Formula, Space group, Case, Functional, Remark, Result
Sc4HfNi5, No. 123, "neutral hafnium vacancy (VHf), 40 atoms per supercell", r2SCAN meta-GGA, -, mean radial shift ⟨Δr⟩ of the defect's first neighbours (negative if inward) 0.162 Å; largest displacement of a host atom 0.349 Å
Hf3Rh2PdAl3, No. 189, -, r2SCAN meta-GGA, -, lattice constant a 7.137 Å; c-axis length 3.464 Å; ρ 10.09 g/cc; nearest-neighbor distance averaged over all atoms 2.646 Å; minimum interatomic distance 2.536 Å
MgRuIrGe, No. 216, "substitutional calcium on the magnesium site (CaMg), 1 out of 8", r2SCAN meta-GGA, -, lattice constant a 6.093 Å; average distance from the dopant site to its 8 nearest neighbors 2.723 Å; volume change per atom 1.806 %
LiCrSe2, R-3m, "(11-20) surface, 3.7 Å film", DFT (PBEsol), -, max. atomic spin moment ms 2.830 μ_B
HfZrSn, No. 157, "substitutional sodium on the hafnium site (NaHf), 1 out of 9", r2SCAN meta-GGA, -, lattice constant a 7.778 Å; c-axis length 3.892 Å; average distance from the dopant site to its 4 nearest neighbors 2.816 Å; volume change per atom 0.258 %
YScGe2O7, No. 5, "neutral oxygen vacancy (VO) (site 2 of 4), 33 atoms per supercell", HSE06 hybrid DFT, -, theoretical widest DOS gap near the Fermi level EF 4.541 eV; theoretical highest occupied to lowest unoccupied eigenvalue gap 4.541 eV
TaPd, No. 129, "substitutional lithium on the palladium site (LiPd), 1 out of 16", r2SCAN meta-GGA, -, lattice constant a 3.280 Å; c-axis length 6.074 Å; average distance from the dopant site to its 14 nearest neighbors 2.918 Å; volume change per atom -0.344 %
Zr5RhZn4, No. 123, -, DFT-LDA, doubtful: it includes the strain energy of another functional's geometry, formation energy per atom -0.3 eV per atom
ordered W0.2Mo0.8Se2, No. 8, "free-standing 2D crystal, 1 ML", r2SCAN+D3(BJ), -, IP 5.5 eV
NaBH3, No. 2, "(010) slab, 12.7 Å thick film", r2SCAN+D3(BJ), -, CBM depth below vacuum 0.4 eV
NiAgCu2Al6, No. 8, "neutral aluminum vacancy (VAl) (site 5 of 6), 30-atom supercell, referenced to the pure elements", r2SCAN meta-GGA, -, formation energy 0.8 eV
Cu4Al3, R-3, "neutral Al-on-Cu antisite (next to 6 Al and 8 Cu), 28-atom cell, Cu-rich", TM, doubtful: it includes the strain energy of another functional's geometry, formation energy 1.1 eV
Nb4SiC2, No. 63, "substitutional indium on the silicon site (InSi), 1 out of 6", r2SCAN+SOC, -, substitution energy E_sub 2.1 eV
LaZnSi, No. 194, "substitutional lithium on the zinc site (LiZn), 1 out of 12", SG4, -, mean density of states in a window of roughly ±0.4 eV centred on EF 0.622 states/eV per atom
Na3Sr3AsPSb, No. 174, -, MACE-MPA-0+D3(BJ) (machine-learned potential), -, polycrystalline transverse sound velocity 2.610 km s⁻¹; Debye temperature derived from elastic moduli 287.5 K
CdPd3O4, Pm-3n, "neutral Cd interstitial, 32-atom cell, from the pure elements", rev-vdW-DF2, doubtful: it includes the strain energy of another functional's geometry, formation energy 5.5 eV
GaBP2, No. 26, -, DFT-LDA, -, theoretical highest occupied to lowest unoccupied eigenvalue gap 0.183 eV
Cu2GeS2Se, Imm2, "(010) surface, 11.2 Å film", r2SCAN meta-GGA, -, E_surf 0.4 J/m^2
SrPt3Ga2, No. 191, -, HSE06 hybrid DFT, -, theoretical energy band gap 0.0 eV
Ti3Nb3Ge2Si, No. 189, "(10-10) slab, 17.7 Å thick film", DFT-LDA, -, E_vac − EF 4.4 eV
NbNi2, I4/mmm, "(001) surface, 7.8 Å film", r2SCAN meta-GGA, -, E_surf 2.6 J/m^2
PdPt3Se8, R-3, -, MACE-MPA-0 (machine-learned potential), -, polycrystalline transverse sound velocity 1.785 km s⁻¹; Debye temperature derived from elastic moduli 220.0 K
LaIrRhAs2, P4/nmm, "(100) surface, 4.3 Å film", HSE06 hybrid DFT, -, mean density of states in a window of roughly ±0.2 eV centred on EF 0.287 states/eV per atom
HfMoN2, P312, -, HSE12s, -, mean density of states in a window of roughly ±0.4 eV centred on EF 0.265 states/eV per atom
Sr2PtAuAl12, No. 139, -, PET-MAD-S 1.6 (machine-learned potential), -, B0 78 GPa
Ba2TiOF6, No. 9, "substitutional chlorine on the fluorine site (ClF) (site 2 of 6), 1 out of 24", r2SCAN meta-GGA, doubtful: it includes the strain energy of another functional's geometry, substitution energy E_sub 2.7 eV
RuCu4Al5, Cm, "neutral Al vacancy (next to 5 Al, 4 Cu and 2 Ru), 30-atom cell", r2SCAN+SOC, -, mean density of states in a window of roughly ±0.4 eV centred on EF 0.336 states/eV per atom
Sc9Ga3O2, No. 164, "neutral gallium vacancy (VGa) (site 2 of 2), 28 atoms per supercell", r2SCAN+SOC, -, mean density of states in a window of roughly ±0.4 eV centred on EF 0.910 states/eV per atom
ordered Si0.5Ge0.5, No. 187, "(0001) slab, 6.4 Å slab, dangling bonds saturated with H", DFT (PBEsol), -, CBM depth below vacuum 3.6 eV
ordered CdS0.25Se0.75, No. 156, -, HSE06 hybrid DFT, -, lattice constant a 4.302 Å; c-axis length 28.05 Å
Cu5NiSn2, No. 25, -, r2SCAN meta-GGA, -, mean density of states in a window of roughly ±0.4 eV centred on EF 0.334 states/eV per atom; alloy formation enthalpy from the Pmmn parent compounds Cu3Sn and Ni3Sn 1.236 meV atom⁻¹
MgSnP, -, "(10-11) film, about 8 Å thick (on the ordered crystal's own axes), with Pb for the outermost Sn", SCAN+rVV10, -, mean density of states in a window of roughly ±0.2 eV centred on EF 0.494 states/eV per atom